DFT results

* reaction [RuCl2(CO)3]2(g) + 26/3 SiH2I2(g) → Ru2Si3(s) + 13/3 SiI4(g) + 4/3 SiHCl3(g) + 6 CO(g) + 8 H2(g): r2SCAN+rVV10//rev-vdW-DF2 (remark: this method missed its lab check, putting depositions too far uphill) electronic reaction energy 0.13 eV, reaction free energy with each gas at 1 bar (200 °C) -5.87 eV, reaction free energy with each gas at 1 bar (300 °C) -6.98 eV, reaction free energy with each gas at 1 bar (400 °C) -8.10 eV
* reaction Ru(acac)2(CO)2(g) + 18 O3(g) → Ru(s) + 12 CO2(g) + 7 H2(g) + 18 O2(g), acac: acetylacetonate: r2SCAN+rVV10//rev-vdW-DF2 (remark: this method missed its lab check, putting depositions too far uphill) electronic reaction energy -65.50 eV, reaction free energy with each gas at 1 bar (200 °C) -78.06 eV, reaction free energy with each gas at 1 bar (300 °C) -80.45 eV, reaction free energy with each gas at 1 bar (400 °C) -82.82 eV
* reaction 11/4 IrSi(s) + Ir(CH2CHCH2)(CO)3(g) → 5/4 Ir3Si(s) + 3/2 SiO2(s) + 19/4 C(s) + 5/4 CH4(g): optB88-vdW//rev-vdW-DF2 (remark: this method missed its lab check, putting depositions too far uphill) electronic reaction energy -9.25 eV, reaction free energy with each gas at 1 bar (200 °C) -8.44 eV, reaction free energy with each gas at 1 bar (300 °C) -8.28 eV, reaction free energy with each gas at 1 bar (400 °C) -8.11 eV
* Mo(C₆H₆)₂(g) + Si₂H₆(g) → MoSi₂(s) + 2 C₆H₆(g) + 3 H₂(g): rev-vdW-DF2 (remark: this method missed its lab check, putting depositions too far uphill) electronic reaction energy -3.42 eV, reaction free energy with each gas at 1 bar (200 °C) -5.14 eV, reaction free energy with each gas at 1 bar (300 °C) -5.47 eV, reaction free energy with each gas at 1 bar (400 °C) -5.81 eV
* the reaction 1/2 [RhCl3]2(g) + 3/2 HCOOH(g) → Rh(s) + 3/2 CO2(g) + 3 HCl(g): r2SCAN+rVV10//rev-vdW-DF2 (remark: this method missed its lab check, putting depositions too far uphill) electronic reaction energy -1.52 eV, reaction free energy with each gas at 1 bar (200 °C) -3.20 eV, reaction free energy with each gas at 1 bar (300 °C) -3.49 eV, reaction free energy with each gas at 1 bar (400 °C) -3.79 eV
* reaction 3 Rh(Me-amd)(CO)2(g) + 4 SiH3CH3(g) → Rh3Si4(s) + 3 HMe-amd(g) + 2 C2H4(g) + 6 CO(g) + 13/2 H2(g), HMe-amd: N,N'-dimethylacetamidine, Me-amd: N,N'-dimethylacetamidinate: RPBE//rev-vdW-DF2 (remark: this method missed its lab check, putting depositions too far uphill) electronic reaction energy 1.56 eV, reaction free energy with each gas at 1 bar (200 °C) -5.05 eV, reaction free energy with each gas at 1 bar (300 °C) -6.30 eV, reaction free energy with each gas at 1 bar (400 °C) -7.54 eV
* WSi₂(s) formation via W(C₆H₆)₂(g) + 2 SiH₄(g) → WSi₂(s) + 6 C₂H₂(g) + 4 H₂(g): optB88-vdW//rev-vdW-DF2 (remark: this method missed its lab check, putting depositions too far uphill) electronic reaction energy 10.46 eV, reaction free energy with each gas at 1 bar (200 °C) 4.69 eV, reaction free energy with each gas at 1 bar (300 °C) 3.62 eV, reaction free energy with each gas at 1 bar (400 °C) 2.53 eV
* reaction Mo((CH3)3CN)2(N(CH3)2)2(g) + 2/3 (CH3)2NNH2(g) → Mo(s) + 8/3 CH3C(CH3)NH(g) + 5/3 HN(CH3)2(g) + CH3NCH2(g): optB88-vdW//rev-vdW-DF2 (remark: this method missed its lab check, putting depositions too far uphill) electronic reaction energy 2.03 eV, reaction free energy with each gas at 1 bar (200 °C) -1.15 eV, reaction free energy with each gas at 1 bar (300 °C) -1.76 eV, reaction free energy with each gas at 1 bar (400 °C) -2.37 eV
* reaction Ir(CH2CHCHCH2)Cp(g) + 121/12 O2(g) → Ir(s) + 9 CO2(g) + 10/3 H2(g) + 13/6 H2O(g): optB88-vdW//rev-vdW-DF2 (remark: this method missed its lab check, putting depositions too far uphill) electronic reaction energy -42.65 eV, reaction free energy with each gas at 1 bar (200 °C) -44.68 eV, reaction free energy with each gas at 1 bar (300 °C) -45.05 eV, reaction free energy with each gas at 1 bar (400 °C) -45.43 eV
* reaction Ir(C2H4)2Cp(g) + AlCl3(g) + 2 H2(g) → IrAl(s) + CpH(g) + 2 C2H4(g) + 3 HCl(g): rev-vdW-DF2 (remark: this method missed its lab check, putting depositions too far uphill) electronic reaction energy 1.07 eV, reaction free energy with each gas at 1 bar (200 °C) -0.47 eV, reaction free energy with each gas at 1 bar (300 °C) -0.79 eV, reaction free energy with each gas at 1 bar (400 °C) -1.10 eV
* reaction Co(iPr-amd)2(g) + 9 H2(g) → Co(s) + 4 HCN(g) + 12 CH4(g), iPr-amd: N,N'-diisopropylacetamidinate: rev-vdW-DF2 (remark: this method missed its lab check, putting depositions too far uphill) electronic reaction energy -2.42 eV, reaction free energy with each gas at 1 bar (200 °C) -7.17 eV, reaction free energy with each gas at 1 bar (300 °C) -8.25 eV, reaction free energy with each gas at 1 bar (400 °C) -9.28 eV
* reaction Ti(CH3)Cl3(g) + 2 [AlI3]2(g) + 13/2 H2(g) → TiAl(s) + 3 AlCl(g) + CH4(g) + 12 HI(g): r2SCAN+rVV10//rev-vdW-DF2 (remark: this method missed its lab check, putting depositions too far uphill) electronic reaction energy 18.17 eV, reaction free energy with each gas at 1 bar (200 °C) 13.10 eV, reaction free energy with each gas at 1 bar (300 °C) 12.13 eV, reaction free energy with each gas at 1 bar (400 °C) 11.19 eV
* reaction 9/2 Mo(s) + N2O(g) → 2 Mo2N(s) + 1/2 MoO2(s): RPBE//rev-vdW-DF2 (remark: not checked against measurements) electronic reaction energy -3.87 eV, reaction free energy with each gas at 1 bar (200 °C) -3.09 eV, reaction free energy with each gas at 1 bar (300 °C) -2.92 eV, reaction free energy with each gas at 1 bar (400 °C) -2.76 eV
* reaction 4 Rh(s) + Si2H6(g) → 2 Rh2Si(s) + 3 H2(g): r2SCAN+rVV10//rev-vdW-DF2 (remark: not checked against measurements) electronic reaction energy -5.00 eV, reaction free energy with each gas at 1 bar (200 °C) -6.02 eV, reaction free energy with each gas at 1 bar (300 °C) -6.21 eV, reaction free energy with each gas at 1 bar (400 °C) -6.40 eV
* reaction Co(iPr-dad)2(g) + 37/2 AlH(CH3)2(g) → CoAl(s) + 35/2 AlH2(CH3)(g) + 21/2 CH3CCH(g) + 4 HCN(g) + 14 H2(g), iPr-dad: 1,4-diisopropyl-1,4-diazabutadiene: RPBE//rev-vdW-DF2 (remark: this method missed its lab check, putting depositions too far uphill) electronic reaction energy 37.74 eV, reaction free energy with each gas at 1 bar (200 °C) 15.79 eV, reaction free energy with each gas at 1 bar (300 °C) 12.23 eV, reaction free energy with each gas at 1 bar (400 °C) 8.71 eV
* reaction Ni(Me-amd)2(g) → Ni(s) + 2 CH3NC(CH3)NCH2(g) + H2(g), Me-amd: N,N'-dimethylacetamidinate: r2SCAN+rVV10//rev-vdW-DF2 (remark: this method missed its lab check, putting depositions too far uphill) electronic reaction energy 2.14 eV, reaction free energy with each gas at 1 bar (200 °C) 0.43 eV, reaction free energy with each gas at 1 bar (300 °C) 0.13 eV, reaction free energy with each gas at 1 bar (400 °C) -0.16 eV
* the reaction Co(CO)4(g) + Si2H6(g) → CoSi2(s) + 4 CO(g) + 3 H2(g): RPBE//rev-vdW-DF2 (remark: this method missed its lab check, putting depositions too far uphill) electronic reaction energy 0.82 eV, reaction free energy with each gas at 1 bar (200 °C) -2.23 eV, reaction free energy with each gas at 1 bar (300 °C) -2.80 eV, reaction free energy with each gas at 1 bar (400 °C) -3.37 eV
* reaction 6 Al(CH3CH(CH2)CH3)3(g) + Ru(CO)5(g) → RuAl6(s) + 9 CH3CH(CH3)CH3(g) + 9 CH3C(CH2)CH3(g) + 5 CO(g): RPBE//rev-vdW-DF2 (remark: this method missed its lab check, putting depositions too far uphill) electronic reaction energy -2.55 eV, reaction free energy with each gas at 1 bar (200 °C) -14.51 eV, reaction free energy with each gas at 1 bar (300 °C) -16.84 eV, reaction free energy with each gas at 1 bar (400 °C) -19.14 eV
* the reaction 2 TiSi2(s) + TiF4(g) → 3 TiSi(s) + SiF4(g): optB88-vdW//rev-vdW-DF2 (remark: this method missed its lab check, putting depositions too far uphill) electronic reaction energy -0.76 eV, reaction free energy with each gas at 1 bar (200 °C) -0.55 eV, reaction free energy with each gas at 1 bar (300 °C) -0.51 eV, reaction free energy with each gas at 1 bar (400 °C) -0.48 eV
* reaction 1/2 Ni2Si(s) + SiH2I2(g) → NiSi(s) + 1/2 SiI4(g) + H2(g): r2SCAN+rVV10//rev-vdW-DF2 (remark: not checked against measurements) electronic reaction energy -0.23 eV, reaction free energy with each gas at 1 bar (200 °C) -0.39 eV, reaction free energy with each gas at 1 bar (300 °C) -0.42 eV, reaction free energy with each gas at 1 bar (400 °C) -0.45 eV
* reaction 3/2 [Al(N(CH3)2)3]2(g) + Ni(CH2CHCH2)2(g) + 5/2 H2(g) → NiAl(s) + 2 Al(CH2CHCH2)(N(CH3)2)2(g) + 5 HN(CH3)2(g): r2SCAN+rVV10//rev-vdW-DF2 (remark: this method missed its lab check, putting depositions too far uphill) electronic reaction energy 2.30 eV, reaction free energy with each gas at 1 bar (200 °C) 0.11 eV, reaction free energy with each gas at 1 bar (300 °C) -0.42 eV, reaction free energy with each gas at 1 bar (400 °C) -0.93 eV
* reaction TaCl5(g) + 5/3 (CH3)3CNH2(g) → TaN(s) + 5/3 CH3C(CH2)CH3(g) + 1/3 N2(g) + 5 HCl(g): rev-vdW-DF2 (remark: this method missed its lab check, putting depositions too far uphill) electronic reaction energy 3.89 eV, reaction free energy with each gas at 1 bar (200 °C) 0.42 eV, reaction free energy with each gas at 1 bar (300 °C) -0.17 eV, reaction free energy with each gas at 1 bar (400 °C) -0.76 eV
* reaction TiBr4(g) + 7/2 [AlI3]2(g) + 13/2 H2(g) → Al3Ti(s) + 4 AlBrI2(g) + 13 HI(g): rev-vdW-DF2 (remark: this method missed its lab check, putting depositions too far uphill) electronic reaction energy 14.59 eV, reaction free energy with each gas at 1 bar (200 °C) 9.48 eV, reaction free energy with each gas at 1 bar (300 °C) 8.54 eV, reaction free energy with each gas at 1 bar (400 °C) 7.62 eV
* reaction NbCl₅(g) + 13/2 SiH₂I₂(g) → NbSi₂(s) + 5/4 SiCl₄(g) + 13/4 SiI₄(g) + 13/2 H₂(g): RPBE//rev-vdW-DF2 (remark: this method missed its lab check, putting depositions too far uphill) electronic reaction energy -1.32 eV, reaction free energy with each gas at 1 bar (200 °C) -2.51 eV, reaction free energy with each gas at 1 bar (300 °C) -2.72 eV, reaction free energy with each gas at 1 bar (400 °C) -2.94 eV
* reaction 3 Ir(Me-amd)(CO)2(g) + 10 SiH3Cl(g) → Ir3Si5(s) + 3 CH3CHNCH3(g) + 5 SiCl2(g) + 3 HCN(g) + 6 CO(g) + 33/2 H2(g), Me-amd: N,N'-dimethylacetamidinate: RPBE//rev-vdW-DF2 (remark: this method missed its lab check, putting depositions too far uphill) electronic reaction energy 9.84 eV, reaction free energy with each gas at 1 bar (200 °C) -4.32 eV, reaction free energy with each gas at 1 bar (300 °C) -6.89 eV, reaction free energy with each gas at 1 bar (400 °C) -9.47 eV
* reaction 1.321 NbSi2(s) + NbI5(g) → 0.4643 Nb5Si3(s) + 5/4 SiI4(g): optB88-vdW//rev-vdW-DF2 (remark: this method missed its lab check, putting depositions too far uphill) electronic reaction energy -0.13 eV, reaction free energy with each gas at 1 bar (200 °C) -0.30 eV, reaction free energy with each gas at 1 bar (300 °C) -0.33 eV, reaction free energy with each gas at 1 bar (400 °C) -0.36 eV
* reaction Pt(CH2CHCH2)2(g) + 2 SiH3Cl(g) → PtSi(s) + 2 CH3CHCH2(g) + SiCl2(g) + 2 H2(g): RPBE//rev-vdW-DF2 (remark: this method missed its lab check, putting depositions too far uphill) electronic reaction energy -1.71 eV, reaction free energy with each gas at 1 bar (200 °C) -3.08 eV, reaction free energy with each gas at 1 bar (300 °C) -3.36 eV, reaction free energy with each gas at 1 bar (400 °C) -3.65 eV
* reaction Ti(N(CH3)2)4(g) + 2 SiH2Cl2(g) → TiSi2(s) + 4 CH3NCH2(g) + 2 H2(g) + 4 HCl(g): rev-vdW-DF2 (remark: this method missed its lab check, putting depositions too far uphill) electronic reaction energy 7.72 eV, reaction free energy with each gas at 1 bar (200 °C) 2.51 eV, reaction free energy with each gas at 1 bar (300 °C) 1.58 eV, reaction free energy with each gas at 1 bar (400 °C) 0.64 eV
* reaction 2 Ni(CH2CHCH2)2(g) + 4 SiHCl3(g) → Ni2Si(s) + 3 SiCl4(g) + 4 CH3CHCH2(g): rev-vdW-DF2 (remark: this method missed its lab check, putting depositions too far uphill) electronic reaction energy -4.92 eV, reaction free energy with each gas at 1 bar (200 °C) -5.36 eV, reaction free energy with each gas at 1 bar (300 °C) -5.51 eV, reaction free energy with each gas at 1 bar (400 °C) -5.65 eV
* reaction Sc(Me-amd)3(g) + 3 AlH3(N(CH3)3)(g) → Al3Sc(s) + 3 N(CH3)3(g) + 3 CH3CHNCH3(g) + 3 HCN(g) + 6 H2(g), Me-amd: N,N'-dimethylacetamidinate: RPBE//rev-vdW-DF2 (remark: this method missed its lab check, putting depositions too far uphill) electronic reaction energy 5.76 eV, reaction free energy with each gas at 1 bar (200 °C) -2.21 eV, reaction free energy with each gas at 1 bar (300 °C) -3.68 eV, reaction free energy with each gas at 1 bar (400 °C) -5.15 eV
* deposition of one formula unit of solid Ir₄Si₅ from the gaseous precursors 4 IrF₆ + 11 SiH₃CH₃ with 6 SiF₄ + 11 H₂ + 11 CH₄ as gaseous by-products: optB88-vdW//rev-vdW-DF2 (remark: this method missed its lab check, putting depositions too far uphill) electronic reaction energy -63.38 eV, reaction free energy with each gas at 1 bar (200 °C) -69.16 eV, reaction free energy with each gas at 1 bar (300 °C) -70.39 eV, reaction free energy with each gas at 1 bar (400 °C) -71.63 eV
* the reaction 1/2 [Ta(CH3O)5]2(g) + 14 AlH(CH3)2(g) → Al3Ta(s) + 5 Al(CH3O)(CH3)2(g) + 6 Al(CH3)3(g) + 7 H2(g): rev-vdW-DF2 (remark: this method missed its lab check, putting depositions too far uphill) electronic reaction energy -7.30 eV, reaction free energy with each gas at 1 bar (200 °C) -8.22 eV, reaction free energy with each gas at 1 bar (300 °C) -8.48 eV, reaction free energy with each gas at 1 bar (400 °C) -8.72 eV